Simulation summary

| Formula | Method | Remark | Result |
|---|---|---|---|
| amorphous Al54Mg28Si18 oxide | r2SCAN+rVV10 | a learned potential made the glass | gravimetric density 2.967 g/cc; Young's modulus of elasticity 120 GPa; average number of nearest neighbors per cation 4.48; mean bond distance 1.839 Å; formation energy -3.11 eV atom⁻¹ |
| amorphous In74Si26 oxide | r²SCAN | a learned potential made the glass | εs 12.9 |